Relaxed structures from a DFT study of Ni on Ga's site at the As core of the Frank partial of vacancy type in GaAs (F-43m)

They can include metastable forms and reference structures, such as a clean host or a free molecule. Learned potentials proposed many of the starting structures, and made any amorphous part.

The defect in the dipole's cell (As308Ga307Ni, net moment 1 μB), relaxed in r2SCAN:
616
Lattice="21.3215 -21.2769 -1.8854 20.0624 21.2769 1.9412 0 0 16.0337" pbc="T T T"
Ga 26.294 -11.047 0.032
As 26.294 -8.588 0.035
Ga 28.542 -7.621 0.013
As 33.072 -7.452 0.036
Ga 7.864 -6.643 0.043
As 28.514 -5.211 0.025
Ga 24.01 -4.547 0.042
As 7.911 -4.176 0.032
Ga 30.556 -3.884 0.038
Ga 10.273 -3.62 -0.039
Ga 3.353 -2.959 0.031
As 24.101 -2.112 0.038
Ga 29.542 -1.701 0.036
Ga 26.365 -1.228 0.023
As 3.496 -0.476 0.043
As 19.108 -18.343 0.092
Ga 21.497 -17.582 0.093
As 21.589 -15.118 0.073
Ga 23.95 -14.343 0.06
Ga 16.947 -14.101 0.077
As 23.974 -11.879 0.052
As 17.002 -11.635 0.07
Ga 19.349 -10.95 0.065
Ga 12.43 -10.405 0.077
As 19.38 -8.499 0.061
As 12.445 -7.95 0.087
Ga 21.702 -7.756 0.053
Ga 14.813 -7.39 0.057
Ga 35.275 -6.259 0.056
As 21.709 -5.31 0.051
As 14.845 -4.957 0.056
Ga 17.191 -4.329 0.061
As 35.28 -3.734 0.053
Ga 37.639 -2.85 0.057
As 17.244 -1.91 0.079
Ga 19.558 -1.173 0.063
Ga 12.671 -0.606 0.073
As 37.71 -0.354 0.05
As 12.563 1.752 0.802
Ga 9.491 7.547 1.815
As 7.38 6.163 1.943
As 14.105 7.653 1.944
As 9.545 10.021 1.871
Ga 11.685 11.337 1.919
Ga 27.472 -14.302 2.031
As 27.482 -11.797 2.042
Ga 29.696 -10.637 2.017
As 29.766 -8.17 2.035
Ga 25.154 -7.772 2.043
Ga 31.894 -6.786 2.045
As 25.153 -5.32 2.043
Ga 27.412 -4.392 2.03
As 31.889 -4.275 2.043
As 4.503 -3.84 2.032
Ga 6.891 -3.166 2.034
As 27.727 -1.96 2.032
Ga 22.994 -1.251 2.047
As 7.17 -0.662 2.014
As 34.065 -0.306 2.042
Ga 4.817 0.314 2.018
Ga 31.872 0.992 2.031
As 22.985 1.177 2.043
Ga 25.294 1.95 2.033
As 4.995 2.813 2.001
As 32.155 3.475 2.022
Ga 7.431 3.576 1.959
Ga 34.54 4.031 2.024
As 25.297 4.357 2.023
As 18.514 4.529 2.031
Ga 27.643 4.925 2.02
Ga 20.809 5.304 2.02
As 34.652 6.518 2.013
As 27.724 7.358 2.006
As 20.845 7.742 1.996
Ga 30.103 7.862 2.008
Ga 23.16 8.478 1.998
Ga 16.343 8.585 1.975
As 30.124 10.319 1.999
As 23.187 10.921 1.984
As 16.31 11.027 1.957
Ga 25.527 11.602 1.99
Ga 18.614 11.866 1.968
As 25.562 14.048 1.978
As 18.638 14.322 1.958
Ga 20.977 15.103 1.968
As 21.044 17.563 1.96
As 22.688 -18.408 2.1
Ga 17.939 -17.491 2.095
As 25.127 -15.153 2.068
As 18.065 -15.011 2.081
Ga 20.428 -14.279 2.078
As 20.482 -11.815 2.068
As 13.548 -11.337 2.071
Ga 22.82 -11.049 2.058
Ga 15.9 -10.716 2.074
As 22.844 -8.59 2.054
As 15.922 -8.264 2.072
As 8.958 -7.569 2.054
Ga 18.27 -7.623 2.066
Ga 11.307 -6.963 2.061
As 18.294 -5.185 2.067
As 11.321 -4.479 2.063
Ga 20.609 -4.455 2.058
Ga 13.726 -4.107 2.057
Ga 34.055 -2.935 2.05
As 20.686 -2.018 2.058
As 13.7 -1.707 2.052
Ga 16.079 -1.072 2.066
Ga 38.952 0.454 2.052
As 16.244 1.321 2.068
Ga 18.514 2.1 2.051
Ga 13.897 5.259 2.124
As 11.446 4.822 2.48
As 12.71 1.561 3.302
As 10.853 6.919 3.715
Ga 12.905 8.298 3.918
As 12.895 10.725 3.932
As 15.15 14.254 3.948
As 19.969 20.876 3.949
Ga 26.283 -11.048 4.049
As 26.287 -8.587 4.05
As 12.448 -7.936 4.042
Ga 28.52 -7.593 4.034
As 33.074 -7.465 4.049
As 28.503 -5.193 4.041
Ga 30.555 -3.882 4.045
Ga 3.353 -2.96 4.027
Ga 29.541 -1.701 4.019
Ga 19.554 -1.164 4.049
Ga 26.368 -1.235 4.048
As 3.501 -0.477 3.998
Ga 1.164 0.396 3.996
As 30.532 0.497 4.04
Ga 35.359 0.515 4.038
As 26.396 1.146 4.046
Ga 21.852 2.018 4.045
Ga 15.025 2.128 3.993
As 8.536 2.607 4.04
As 35.618 3.047 4.033
Ga 3.765 3.646 3.984
As 28.733 4.115 4.044
As 21.903 4.452 4.031
Ga 31.122 4.478 4.039
Ga 24.213 5.19 4.04
Ga 17.409 5.351 4.035
As 31.211 6.936 4.018
Ga 33.576 7.48 4.02
As 24.272 7.62 4.002
As 17.443 7.782 3.995
Ga 26.612 8.274 3.989
Ga 19.739 8.587 4.003
As 26.642 10.707 3.987
As 19.75 11.034 3.979
Ga 29.016 11.249 4
Ga 15.133 11.779 3.958
Ga 22.076 11.796 3.986
As 22.12 14.251 3.974
Ga 24.473 14.967 3.984
Ga 17.468 15.131 3.959
As 17.503 17.6 3.951
Ga 19.872 18.4 3.959
As 19.11 -18.344 4.102
Ga 21.5 -17.585 4.105
As 21.587 -15.121 4.086
Ga 23.945 -14.347 4.076
Ga 16.947 -14.107 4.084
As 23.967 -11.882 4.065
As 17.003 -11.641 4.075
Ga 19.351 -10.952 4.073
Ga 12.437 -10.391 4.059
As 19.382 -8.5 4.069
Ga 21.706 -7.759 4.061
Ga 14.811 -7.364 4.08
Ga 7.86 -6.636 4.059
Ga 35.275 -6.262 4.062
As 21.713 -5.312 4.06
As 14.834 -4.923 4.085
Ga 24.015 -4.55 4.051
Ga 17.186 -4.321 4.069
As 7.901 -4.163 4.061
As 35.28 -3.735 4.053
Ga 37.638 -2.849 4.065
As 24.103 -2.115 4.053
As 17.239 -1.9 4.056
Ga 12.685 -0.744 4.084
As 37.709 -0.353 4.055
Ga 8.23 0.11 4.139
As 19.55 1.267 4.082
As 15.139 4.517 4.062
Ga 10.268 -3.636 4.168
Ga 10.987 3.151 4.206
As 10.344 -1.211 4.8
Ga 28.611 1.825 4.8
Ga 9.552 7.337 5.815
As 9.598 9.882 5.85
As 7.349 6.144 5.91
As 13.997 7.525 5.946
Ga 11.686 11.315 5.935
As 27.492 -11.81 6.045
Ga 29.717 -10.67 5.974
As 29.777 -8.193 6.016
Ga 31.892 -6.782 6.046
As 4.467 -3.852 6.041
As 27.746 -1.96 6.049
Ga 4.661 0.335 6.03
Ga 31.932 0.871 6.041
As 22.937 1.167 6.047
Ga 25.217 1.911 6.038
As 4.949 2.818 6.001
As 32.153 3.411 6.031
Ga 7.37 3.596 6.012
Ga 34.527 4.021 6.036
As 25.335 4.34 6.027
Ga 27.667 5.059 6.025
Ga 20.798 5.292 6.037
As 34.651 6.509 6.027
As 27.711 7.456 6.013
As 20.859 7.734 6.001
Ga 30.107 7.882 6.016
Ga 16.251 8.517 5.987
Ga 23.171 8.48 6.005
As 30.133 10.335 6.007
As 23.19 10.921 5.991
As 16.284 10.981 5.966
Ga 25.534 11.584 5.998
Ga 18.592 11.844 5.978
As 25.563 14.037 5.991
As 18.627 14.306 5.966
Ga 20.97 15.096 5.974
As 21.042 17.558 5.964
As 22.692 -18.408 6.117
Ga 17.939 -17.49 6.104
As 25.14 -15.152 6.082
As 18.064 -15.01 6.091
Ga 20.427 -14.279 6.089
Ga 27.498 -14.317 6.058
As 20.482 -11.815 6.079
As 13.538 -11.315 6.076
Ga 22.819 -11.048 6.071
Ga 15.898 -10.727 6.078
As 22.844 -8.589 6.066
As 15.923 -8.28 6.072
Ga 25.155 -7.77 6.057
As 8.974 -7.574 6.06
Ga 18.268 -7.625 6.072
Ga 11.358 -7.089 6.073
As 25.154 -5.318 6.056
As 18.288 -5.189 6.071
As 11.407 -4.66 6.076
Ga 20.602 -4.459 6.062
Ga 27.415 -4.391 6.053
As 31.889 -4.268 6.051
Ga 13.735 -3.987 6.084
Ga 6.834 -3.169 6.062
Ga 34.07 -2.95 6.058
As 20.655 -2.024 6.062
As 13.837 -1.532 6.106
Ga 22.968 -1.261 6.053
Ga 16.193 -1.025 6.073
As 6.919 -0.64 6.082
As 34.125 -0.336 6.051
Ga 38.96 0.453 6.06
As 16.034 1.378 6.11
Ga 18.373 2.114 6.068
As 18.494 4.539 6.059
Ga 13.89 5.074 6.066
As 12.092 3.429 6.35
As 10.377 -1.183 7.33
Ga 28.61 1.827 7.274
As 10.711 6.857 7.862
Ga 12.835 8.203 7.942
As 12.877 10.664 7.942
Ga 28.547 -7.63 8.041
As 28.518 -5.218 8.049
As 7.914 -4.172 8.046
Ga 10.276 -3.615 7.978
Ga 3.353 -2.958 8.047
Ga 26.363 -1.228 8.038
Ga 8.327 0.204 7.96
Ga 1.159 0.397 8.036
As 30.53 0.497 8.039
As 26.395 1.152 8.032
As 19.555 1.262 8.043
As 8.577 2.817 8.043
As 35.619 3.044 8.04
Ga 3.769 3.649 8.007
As 28.732 4.122 8.012
As 21.912 4.45 8.038
Ga 31.122 4.479 8.019
Ga 24.219 5.189 8.015
As 31.211 6.937 8.019
Ga 33.572 7.495 8.024
As 24.271 7.619 8.014
As 17.45 7.782 7.986
Ga 26.611 8.271 8.034
Ga 19.744 8.585 7.994
As 26.64 10.704 8.013
As 19.75 11.031 7.983
Ga 29.012 11.247 8.01
Ga 15.112 11.759 7.961
Ga 22.075 11.792 7.992
As 15.142 14.244 7.956
As 22.111 14.246 7.982
Ga 24.461 14.957 7.987
Ga 17.463 15.128 7.966
As 17.504 17.6 7.958
Ga 19.878 18.402 7.966
As 19.993 20.88 7.957
As 19.11 -18.343 8.111
Ga 21.5 -17.581 8.116
As 21.591 -15.118 8.095
Ga 23.952 -14.344 8.088
Ga 16.948 -14.101 8.094
As 23.977 -11.88 8.074
As 17.003 -11.635 8.085
Ga 26.299 -11.05 8.059
Ga 19.349 -10.949 8.082
Ga 12.43 -10.403 8.093
As 26.297 -8.591 8.057
As 19.38 -8.498 8.076
As 12.445 -7.947 8.102
Ga 21.703 -7.756 8.069
As 33.07 -7.456 8.055
Ga 14.811 -7.38 8.068
Ga 7.866 -6.642 8.059
Ga 35.274 -6.261 8.072
As 21.708 -5.31 8.067
As 14.84 -4.944 8.062
Ga 24.009 -4.547 8.058
Ga 17.187 -4.323 8.076
Ga 30.557 -3.885 8.058
As 35.28 -3.735 8.069
Ga 37.639 -2.851 8.074
As 24.099 -2.112 8.054
As 17.235 -1.902 8.093
Ga 29.542 -1.703 8.056
Ga 19.552 -1.17 8.078
Ga 12.691 -0.58 8.095
As 3.494 -0.473 8.059
As 37.71 -0.354 8.067
Ga 35.36 0.513 8.063
Ga 21.856 2.016 8.051
Ga 10.714 4.341 8.136
As 15.107 4.524 8.108
Ga 17.383 5.353 8.074
Ga 14.944 2.123 8.221
As 12.587 1.755 8.887
Ga 9.48 7.554 9.826
As 14.096 7.657 9.946
As 9.54 10.015 9.907
Ga 11.686 11.332 9.935
Ga 27.41 -4.39 10.046
As 4.503 -3.838 10.049
Ga 6.892 -3.172 10.049
As 27.725 -1.959 10.048
As 7.169 -0.66 10.035
Ga 4.811 0.313 10.038
Ga 31.873 0.992 10.047
Ga 25.292 1.951 10.047
As 4.969 2.814 10.029
As 32.155 3.475 10.038
Ga 7.373 3.6 10.039
Ga 34.541 4.03 10.041
As 25.295 4.358 10.039
Ga 27.642 4.925 10.037
Ga 20.818 5.303 10.043
As 7.365 6.175 9.966
As 34.653 6.518 10.03
As 27.725 7.358 10.022
As 20.849 7.742 10.01
Ga 30.103 7.863 10.025
Ga 23.163 8.479 10.014
Ga 16.341 8.587 9.983
As 30.125 10.32 10.016
As 23.189 10.923 10
As 16.309 11.028 9.97
Ga 25.529 11.604 10.006
Ga 18.615 11.867 9.984
As 25.564 14.051 9.995
As 18.638 14.323 9.974
Ga 20.978 15.104 9.984
As 21.044 17.564 9.977
As 22.691 -18.408 10.125
Ga 17.939 -17.491 10.112
As 25.135 -15.155 10.096
As 18.065 -15.011 10.099
Ga 20.428 -14.279 10.098
Ga 27.485 -14.308 10.079
As 20.482 -11.815 10.086
As 27.487 -11.803 10.072
As 13.548 -11.336 10.086
Ga 22.819 -11.048 10.077
Ga 15.899 -10.713 10.087
Ga 29.709 -10.66 10.064
As 22.843 -8.589 10.071
As 15.921 -8.261 10.084
As 29.773 -8.187 10.064
Ga 25.153 -7.771 10.061
As 8.958 -7.569 10.071
Ga 18.269 -7.621 10.08
Ga 11.307 -6.964 10.077
Ga 31.895 -6.792 10.066
As 25.152 -5.319 10.059
As 18.292 -5.183 10.08
As 11.321 -4.48 10.08
Ga 20.606 -4.453 10.073
As 31.891 -4.28 10.062
Ga 13.728 -4.109 10.073
Ga 34.056 -2.937 10.067
As 20.683 -2.016 10.072
As 13.698 -1.711 10.075
Ga 22.991 -1.25 10.062
Ga 16.077 -1.074 10.09
As 34.065 -0.307 10.059
Ga 38.951 0.455 10.07
As 22.982 1.178 10.057
As 16.248 1.32 10.097
Ga 18.517 2.097 10.072
As 18.526 4.526 10.06
Ga 13.989 5.264 10.133
As 11.572 4.735 10.539
As 12.755 1.491 11.435
As 10.864 6.859 11.702
Ga 12.902 8.281 11.928
As 12.891 10.714 11.947
Ga 28.517 -7.589 12.049
Ga 3.355 -2.96 12.047
Ga 29.541 -1.7 12.035
As 3.502 -0.478 12.019
Ga 1.165 0.396 12.015
Ga 15.053 2.117 12.042
As 35.617 3.047 12.05
Ga 3.769 3.644 12.029
As 31.211 6.936 12.034
Ga 33.576 7.48 12.036
As 24.271 7.62 12.019
As 17.445 7.784 12.005
Ga 26.611 8.274 12.005
Ga 19.741 8.587 12.014
As 26.642 10.708 12.004
As 19.751 11.035 11.994
Ga 29.016 11.248 12.017
Ga 15.131 11.775 11.972
Ga 22.077 11.796 12.001
As 15.149 14.252 11.964
As 22.121 14.253 11.991
Ga 24.474 14.967 12
Ga 17.467 15.131 11.976
As 17.503 17.599 11.967
Ga 19.872 18.4 11.976
As 19.969 20.877 11.968
As 19.109 -18.343 12.12
Ga 21.499 -17.586 12.126
As 21.588 -15.121 12.105
Ga 23.948 -14.348 12.1
Ga 16.945 -14.106 12.099
As 23.966 -11.882 12.084
As 17.001 -11.639 12.09
Ga 19.348 -10.95 12.089
Ga 26.281 -11.047 12.07
Ga 12.437 -10.393 12.075
As 26.285 -8.586 12.067
As 19.38 -8.499 12.084
As 12.448 -7.938 12.058
Ga 21.704 -7.757 12.076
As 33.079 -7.472 12.067
Ga 14.811 -7.369 12.095
Ga 7.857 -6.64 12.075
Ga 35.276 -6.264 12.079
As 21.71 -5.311 12.075
As 28.501 -5.189 12.056
As 14.835 -4.931 12.1
Ga 24.013 -4.548 12.066
Ga 17.186 -4.325 12.087
As 7.896 -4.169 12.079
Ga 30.554 -3.881 12.061
As 35.281 -3.736 12.07
Ga 37.638 -2.85 12.082
As 24.101 -2.114 12.068
As 17.242 -1.905 12.074
Ga 19.556 -1.167 12.068
Ga 26.366 -1.233 12.062
Ga 12.693 -0.808 12.144
As 37.708 -0.353 12.072
As 30.532 0.498 12.056
Ga 35.358 0.515 12.055
As 26.395 1.148 12.061
As 19.556 1.265 12.102
Ga 21.857 2.018 12.063
As 8.538 2.593 12.066
As 28.733 4.116 12.06
As 15.151 4.51 12.103
As 21.906 4.452 12.055
Ga 31.122 4.478 12.055
Ga 24.215 5.191 12.06
Ga 17.421 5.351 12.066
Ga 10.264 -3.651 12.188
Ga 8.233 0.096 12.164
Ga 11.003 3.047 12.222
As 10.341 -1.235 12.828
Ga 28.61 1.825 12.816
As 7.38 6.112 13.943
Ga 9.614 7.24 13.868
As 9.629 9.83 13.889
Ga 29.72 -10.669 13.98
As 29.776 -8.191 14.026
Ga 4.67 0.333 14.049
As 4.982 2.81 14.029
As 32.152 3.412 14.047
As 25.338 4.34 14.045
Ga 27.668 5.059 14.042
As 34.65 6.51 14.043
As 27.71 7.456 14.03
As 14.028 7.582 13.965
As 20.857 7.735 14.018
Ga 30.106 7.882 14.032
Ga 16.282 8.545 14.001
Ga 23.169 8.479 14.022
As 30.132 10.335 14.024
As 23.188 10.92 14.008
As 16.292 11 13.982
Ga 11.685 11.305 13.954
Ga 25.532 11.582 14.014
Ga 18.601 11.853 13.995
As 25.561 14.035 14.008
As 18.631 14.313 13.983
Ga 20.973 15.099 13.991
As 21.044 17.56 13.981
As 22.698 -18.408 14.132
Ga 17.936 -17.49 14.12
As 25.152 -15.156 14.097
As 18.062 -15.009 14.107
Ga 20.424 -14.278 14.104
Ga 27.516 -14.322 14.075
As 20.479 -11.814 14.095
As 27.496 -11.812 14.059
As 13.537 -11.316 14.094
Ga 22.815 -11.045 14.086
Ga 15.898 -10.728 14.095
As 22.841 -8.586 14.082
As 15.923 -8.283 14.089
Ga 25.151 -7.766 14.071
As 8.971 -7.577 14.078
Ga 18.267 -7.628 14.089
Ga 11.356 -7.096 14.091
Ga 31.892 -6.782 14.059
As 25.152 -5.315 14.071
As 18.289 -5.192 14.088
As 11.407 -4.67 14.096
Ga 20.603 -4.461 14.08
Ga 27.411 -4.384 14.065
As 31.889 -4.269 14.066
Ga 13.741 -4.018 14.11
As 4.468 -3.854 14.059
Ga 6.834 -3.169 14.082
Ga 34.07 -2.95 14.074
As 20.658 -2.026 14.079
As 27.745 -1.955 14.063
As 13.85 -1.573 14.149
Ga 22.971 -1.261 14.07
Ga 16.197 -1.038 14.095
As 6.925 -0.646 14.11
As 34.125 -0.336 14.067
Ga 38.96 0.453 14.078
Ga 31.932 0.871 14.057
As 22.94 1.166 14.065
As 16.059 1.367 14.143
Ga 25.22 1.911 14.056
Ga 18.39 2.113 14.092
Ga 7.437 3.56 14.108
Ga 34.526 4.021 14.052
As 18.493 4.538 14.089
Ga 13.912 5.154 14.084
Ga 20.799 5.294 14.061
As 11.713 4.076 14.307
Ga 28.61 1.827 15.29
As 10.356 -1.193 15.355
As 10.803 6.777 15.932
Ga 8.322 0.266 15.983
Ga 3.782 3.64 16.023
As 28.733 4.122 16.029
Ga 31.122 4.479 16.036
Ga 24.221 5.189 16.033
As 31.211 6.937 16.035
Ga 33.571 7.494 16.041
As 24.269 7.619 16.031
As 17.447 7.781 16.006
Ga 12.862 8.217 15.978
Ga 19.742 8.582 16.013
As 12.882 10.673 15.962
As 26.638 10.703 16.03
As 19.749 11.03 16.001
Ga 29.01 11.245 16.027
Ga 15.117 11.762 15.981
Ga 22.073 11.79 16.009
As 15.145 14.247 15.974
As 22.11 14.244 15.999
Ga 24.459 14.955 16.005
Ga 17.466 15.13 15.984
As 17.505 17.601 15.975
Ga 19.879 18.403 15.984
As 19.994 20.88 15.975
Ga 1.163 0.397 16.053
As 30.531 0.498 16.056
Ga 35.359 0.513 16.08
As 26.396 1.152 16.051
As 19.564 1.258 16.066
Ga 21.862 2.015 16.071
As 8.766 2.814 16.071
As 35.617 3.045 16.056
As 21.915 4.449 16.056
As 15.054 4.52 16.136
Ga 17.345 5.35 16.088
Ga 26.609 8.27 16.051
Ga 14.937 2.112 16.227
Ni 10.729 4.483 16.28
